Simulation summary

| formula | symmetry | functional | density of electronic states g(E) within roughly 0.4 eV on either side of the Fermi level [states/eV per atom] |
|---|---|---|---|
| Mg5Ag2Zn | Pbam, orthorhombic | DFT-HSE06 | 0.253 |